{"formula": "Ba5Pt2O9(O2)", "sg": "C2/c", "xc": "r2SCAN", "nearest-neighbour spacing d(O–O) [Å]": 1.47, "NN Pt–O separation [Å]": 1.92, "NN Ba–O separation [Å]": 2.55}
{"formula": "Ca3Rh2In3", "sg": "P-62m", "xc": "r2SCAN", "NN Rh–In separation [Å]": 2.72, "NN Ca–Rh separation [Å]": 3.09}
{"formula": "C9H10HoN3O9", "sg": "P-1", "xc": "r2SCAN+rVV10", "NN O–H separation [Å]": 0.97, "NN N–H separation [Å]": 1.03, "NN C–H separation [Å]": 1.08, "NN C–O separation [Å]": 1.24, "nearest-neighbour spacing d(N–N) [Å]": 1.30, "NN C–N separation [Å]": 1.35}
{"formula": "MnAuAl2", "sg": "P4/mmm", "xc": "r2SCAN", "NN Au–Al separation [Å]": 2.73, "NN Mn–Al separation [Å]": 2.73}
{"formula": "Tl2MnHf2S6", "sg": "C2/m", "xc": "r2SCAN", "NN Hf–S separation [Å]": 2.55, "NN Mn–S separation [Å]": 2.59, "NN Tl–S separation [Å]": 3.18}
{"formula": "AuSn3Te4", "sg": "R3m", "xc": "r2SCAN+rVV10", "NN Au–Te separation [Å]": 2.68, "NN Sn–Te separation [Å]": 2.98}
{"formula": "Sr2MgPt2Sn3", "sg": "Cm", "xc": "r2SCAN", "NN Mg–Pt separation [Å]": 2.71, "NN Pt–Sn separation [Å]": 2.76, "NN Sr–Pt separation [Å]": 3.17}
{"formula": "Y2IrPt3Ga4", "sg": "P-4m2", "xc": "r2SCAN", "NN Pt–Ga separation [Å]": 2.44, "NN Ir–Ga separation [Å]": 2.49, "NN Y–Ga separation [Å]": 3.17}